First-principles data

the gas-phase dissociative ionization e⁻ + NiBr → Ni + Br⁺ + 2 e⁻ by ωB97M-V//ωB97X-D3(BJ) (remark: not checked against measurements; includes a large, rough spin-orbit shift) => thermodynamic energy threshold E_thr at 0 K 15.16 eV
gaseous Ir(cod), name: (1,5-cyclooctadiene)iridium by ωB97X-D3(BJ) => zero-point energy EZP 4.970 eV
interstitial H near the interface of amorphous HfO2 on monolayer MoS2, 4.3 Å into the amorphous HfO2 from interface 1, bonded to 1 Hf + 1 O at charge +1, bonded to 2 Hf at charge -1 by TASK (remark: one site in one model; shallow levels aren't counted) => stable charge state across the band gap of monolayer MoS2 1 e
*CH2C(CH)OH → *CH2C(CH)O + *H over Ru(10-15) by harmonic transition-state theory on optB88-vdW//rev-vdW-DF2 (remark: the same calculation in rev-vdW-DF2 missed its lab check on barriers) => log10(kf/s⁻¹) at 200 °C 10.2, log10(kf/s⁻¹) at 300 °C 10.7, log10(kf/s⁻¹) at 400 °C 11.1, log10 of the site-normalized backward rate constant in s⁻¹ at unit coverages, 300 °C 2.8
gas-phase reaction CH3CH2C(O)CHCHCCH → CH2C(O)CHCHCCH + CH3 by a collision-limit estimate on ωB97M(2)//PBE0-D3(BJ) with Lindemann falloff (remark: not checked against measurements) => log10(k_max / s⁻¹) at 300 °C in 100 Pa N2, with k_max an upper bound on the rate constant -13.7
an isolated pair of neutral C and F atoms, lowest electronic state found by scalar-relativistic r²SCAN => splitting between the two lowest-energy electron configurations found (R = 0.05 Å) 0.13 eV, splitting between the two lowest-energy electron configurations found (R = 0.1 Å) 0.64 eV, splitting between the two lowest-energy electron configurations found (R = 0.125 Å) 0.11 eV, splitting between the two lowest-energy electron configurations found (R = 0.15 Å) 0.27 eV, splitting between the two lowest-energy electron configurations found (R = 0.2 Å) 0.73 eV, splitting between the two lowest-energy electron configurations found (R = 0.25 Å) 0.95 eV
CdCl2-type CoCl2 in R-3m by optB88-vdW//rev-vdW-DF2 (remark: not checked against measurements; open d shells are described poorly without a U) => enthalpy of formation at 298 K from solid Co and Cl2 gas at 1 bar (harmonic approximation) -0.796 eV/atom
MoSi2-type TaNi2, r2SCAN-optimized geometry by r²SCAN + spin-orbit coupling (remark: the lattice has imaginary phonons at 295 K in one or more functionals) => ballistic conductance per unit area across the (001) plane 0.480 ×10¹⁵ S/m², ballistic conductance per unit area across the (100) plane 0.554 ×10¹⁵ S/m², ballistic conductance per unit area across the (110) plane 0.609 ×10¹⁵ S/m², ballistic conductance per unit area across the (101) plane 0.552 ×10¹⁵ S/m², ballistic conductance per unit area across the (111) plane 0.601 ×10¹⁵ S/m²
reaction Ru(chd)* → Ru* + chd* on Ru/Si-terminated CsCl-type RuSi(110), chd: 1,3-cyclohexadiene by optB88-vdW//rev-vdW-DF2 (remark: the same calculation in rev-vdW-DF2 missed its lab check; only an estimate, as no saddle converged) => transition-state energy relative to the adsorbed reactant 1.96 eV
monoclinic hafnium dioxide, complex formed by an O vacancy and a substitutional In impurity at the Hf site, oxygen site having 3 hafnium neighbours, mean distance 2.08 Å, excess of spin-up over spin-down worth 1 μB at charge +2 and 0 μB at charge +1 by HISS (remark: the host also self-traps holes; from an extrapolated curve; such barriers missed their lab check, and real ones can be far lower) => classical activation energy for hole capture at charge +1, from the CC diagram 0.09 eV, Marcus barrier for hole capture in charge state +1 0.09 eV
aluminium (Al) in Fm-3m, Zr substituting for Al at the (111) coherent twin boundary, with respect to the same site in the bulk by r²SCAN (VASP) (remark: not checked against measurements; the reference site may not be converged) => E_site at d = 0.0 Å from the fault center (hexagonal layer) -0.057 eV, E_site at d = 2.3 Å from the fault center (cubic layer) -0.029 eV, E_site at d = 4.6 Å from the fault center (cubic layer) 0.081 eV, E_site at d = 6.9 Å from the fault center (cubic layer) 0.072 eV
W4N, amorphous phase, non-spin-polarized by DFT (r2SCAN) (remark: not checked against measurements; a learned potential made the glass; rough, from one cell) => bulk modulus 300 GPa